Calculated properties

With DFT (LDA), we obtain for AlB2P3 in Cmcm a calculated smallest direct gap of 0.749 eV.